CB electrons in In2SiTe (#122) was studied in r2SCAN + SOC (remark: The undoped crystal's own electrons and holes change the coefficient by 10 μV/K or more up to 10¹⁸ per cm³ at 900 K, and the second set's often at heavier doping and lower temperature too. Those values hang on the gap, and on giving electrons and holes the same relaxation time. r2SCAN usually makes a gap too narrow. HSE06 gives these bands a gap of 0.98 eV), where its Seebeck coefficient α for a doping density of 1e+18/cm³ at 900 K equals -425 uV/K, its Seebeck coefficient α for a doping density of 1e+19/cm³ at 900 K equals -285 uV/K and its Seebeck coefficient α for a doping density of 1e+20/cm³ at 900 K equals -198 uV/K. CB electrons in C2H6Ag2N12 (#15) was studied in r2SCAN + SOC (remark: The undoped crystal's own electrons and holes change the coefficient by 10 μV/K or more up to 10¹⁹ per cm³ at 600 K and up to 10²⁰ at 900 K, and the second set's often at heavier doping and lower temperature too. Those values, of which some even have their sign reversed, hang on the gap, and on giving electrons and holes the same relaxation time. r2SCAN usually makes a gap too narrow. HSE06 gives these bands a gap of 1.70 eV; The electrons are so heavy that they may hop rather than move in bands, which the calculation assumes), where its Seebeck coefficient α for a doping density of 1e+18/cm³ at 900 K equals 423 uV/K, its Seebeck coefficient α for a doping density of 1e+19/cm³ at 900 K equals 286 uV/K, its Seebeck coefficient α for a doping density of 1e+20/cm³ at 900 K equals -319 uV/K and its Seebeck coefficient α for a doping density of 1e+21/cm³ at 900 K equals -167 uV/K. Within HSE06 + SOC, CB electrons in orthorhombic perovskite calcium titanate is found to have a Seebeck coefficient α for a doping density of 1e+18/cm³ at 900 K of -773 uV/K, a Seebeck coefficient α for a doping density of 1e+19/cm³ at 900 K of -575 uV/K, a Seebeck coefficient α for a doping density of 1e+20/cm³ at 900 K of -378 uV/K and a Seebeck coefficient α for a doping density of 1e+21/cm³ at 900 K of -188 uV/K. Electrons in SrMgZnF6 (P-31c) was studied in HSE06 + SOC, where its Seebeck coefficient α for a doping density of 1e+18/cm³ at 900 K equals -559 uV/K, its Seebeck coefficient α for a doping density of 1e+19/cm³ at 900 K equals -362 uV/K and its Seebeck coefficient α for a doping density of 1e+20/cm³ at 900 K equals -178 uV/K. Hole-type charge carriers in La4Ti3O12 (#148) was studied in HSE06 + SOC, where its Seebeck coefficient α for a doping density of 1e+18/cm³ at 900 K equals 820 uV/K, its Seebeck coefficient α for a doping density of 1e+19/cm³ at 900 K equals 622 uV/K, its Seebeck coefficient α for a doping density of 1e+20/cm³ at 900 K equals 424 uV/K and its Seebeck coefficient α for a doping density of 1e+21/cm³ at 900 K equals 227 uV/K. Within HSE06 + SOC, hole-type charge carriers in Al2GeO4 (#40) is found to have a Seebeck coefficient α for a doping density of 1e+18/cm³ at 900 K of 814 uV/K, a Seebeck coefficient α for a doping density of 1e+19/cm³ at 900 K of 616 uV/K, a Seebeck coefficient α for a doping density of 1e+20/cm³ at 900 K of 418 uV/K and a Seebeck coefficient α for a doping density of 1e+21/cm³ at 900 K of 222 uV/K. CB electrons in lead zirconate (#148) was studied in r2SCAN + SOC, where its Seebeck coefficient α for a doping density of 1e+18/cm³ at 900 K equals -783 uV/K, its Seebeck coefficient α for a doping density of 1e+19/cm³ at 900 K equals -585 uV/K, its Seebeck coefficient α for a doping density of 1e+20/cm³ at 900 K equals -386 uV/K and its Seebeck coefficient α for a doping density of 1e+21/cm³ at 900 K equals -187 uV/K. Hole-type charge carriers in magnesium hexafluorosilicate (#148) was studied in r2SCAN + SOC (remark: The holes are so heavy that they may hop rather than move in bands, which the calculation assumes), where its Seebeck coefficient α for a doping density of 1e+18/cm³ at 900 K equals 935 uV/K, its Seebeck coefficient α for a doping density of 1e+19/cm³ at 900 K equals 737 uV/K, its Seebeck coefficient α for a doping density of 1e+20/cm³ at 900 K equals 538 uV/K and its Seebeck coefficient α for a doping density of 1e+21/cm³ at 900 K equals 339 uV/K. Within r2SCAN + SOC, hole-type charge carriers in dibarium trisilicate (#14) (remark: The holes are so heavy that they may hop rather than move in bands, which the calculation assumes) is found to have a Seebeck coefficient α for a doping density of 1e+18/cm³ at 900 K of 832 uV/K, a Seebeck coefficient α for a doping density of 1e+19/cm³ at 900 K of 633 uV/K, a Seebeck coefficient α for a doping density of 1e+20/cm³ at 900 K of 435 uV/K and a Seebeck coefficient α for a doping density of 1e+21/cm³ at 900 K of 238 uV/K. Within r2SCAN + SOC, CB electrons in Ba2SnS4 (#14) is found to have a Seebeck coefficient α for a doping density of 1e+18/cm³ at 900 K of -581 uV/K, a Seebeck coefficient α for a doping density of 1e+19/cm³ at 900 K of -385 uV/K, a Seebeck coefficient α for a doping density of 1e+20/cm³ at 900 K of -202 uV/K and a Seebeck coefficient α for a doping density of 1e+21/cm³ at 900 K of -70 uV/K. Within r2SCAN + SOC, holes in CsNa2Be6(BO3)5 (C2) (remark: The holes are so heavy that they may hop rather than move in bands, which the calculation assumes) is found to have a Seebeck coefficient α for a doping density of 1e+18/cm³ at 900 K of 835 uV/K, a Seebeck coefficient α for a doping density of 1e+19/cm³ at 900 K of 637 uV/K, a Seebeck coefficient α for a doping density of 1e+20/cm³ at 900 K of 438 uV/K and a Seebeck coefficient α for a doping density of 1e+21/cm³ at 900 K of 240 uV/K. CB electrons in CuZn2GaTe4 (#121) was studied in HSE06 + SOC, where its Seebeck coefficient α for a doping density of 1e+18/cm³ at 900 K equals -586 uV/K, its Seebeck coefficient α for a doping density of 1e+19/cm³ at 900 K equals -390 uV/K, its Seebeck coefficient α for a doping density of 1e+20/cm³ at 900 K equals -211 uV/K and its Seebeck coefficient α for a doping density of 1e+21/cm³ at 900 K equals -89 uV/K. Within r2SCAN + SOC, holes in ZrSiS (P4/nmm) (remark: The undoped crystal's own electrons and holes change the coefficient by 10 μV/K or more up to 10²⁰ per cm³ at 300 K, up to 10²¹ at 600 K and up to 10²¹ at 900 K, and the second set's often at heavier doping and lower temperature too. Those values hang on the overlap, and on giving electrons and holes the same relaxation time. r2SCAN can close a real gap) is found to have a Seebeck coefficient α for a doping density of 1e+18/cm³ at 900 K of 20 uV/K, a Seebeck coefficient α for a doping density of 1e+19/cm³ at 900 K of 21 uV/K, a Seebeck coefficient α for a doping density of 1e+20/cm³ at 900 K of 27 uV/K and a Seebeck coefficient α for a doping density of 1e+21/cm³ at 900 K of 58 uV/K. Within r2SCAN + SOC, CB electrons in AgCdGaTe3 (#8) (remark: The undoped crystal's own electrons and holes change the coefficient by 10 μV/K or more up to 10¹⁸ per cm³ at 600 K and up to 10¹⁹ at 900 K, and the second set's often at heavier doping and lower temperature too. Those values hang on the gap, and on giving electrons and holes the same relaxation time. r2SCAN usually makes a gap too narrow. HSE06 gives these bands a gap of 0.61 eV) is found to have a Seebeck coefficient α for a doping density of 1e+18/cm³ at 900 K of -123 uV/K, a Seebeck coefficient α for a doping density of 1e+19/cm³ at 900 K of -211 uV/K and a Seebeck coefficient α for a doping density of 1e+20/cm³ at 900 K of -169 uV/K. Hole-type charge carriers in CaInAlF6 (#149) was studied in r2SCAN + SOC, where its Seebeck coefficient α for a doping density of 1e+18/cm³ at 900 K equals 792 uV/K, its Seebeck coefficient α for a doping density of 1e+19/cm³ at 900 K equals 593 uV/K, its Seebeck coefficient α for a doping density of 1e+20/cm³ at 900 K equals 395 uV/K and its Seebeck coefficient α for a doping density of 1e+21/cm³ at 900 K equals 200 uV/K. Within HSE06 + SOC, hole-type charge carriers in La2CrO6 (#15) is found to have a Seebeck coefficient α for a doping density of 1e+18/cm³ at 900 K of 849 uV/K, a Seebeck coefficient α for a doping density of 1e+19/cm³ at 900 K of 650 uV/K, a Seebeck coefficient α for a doping density of 1e+20/cm³ at 900 K of 452 uV/K and a Seebeck coefficient α for a doping density of 1e+21/cm³ at 900 K of 252 uV/K.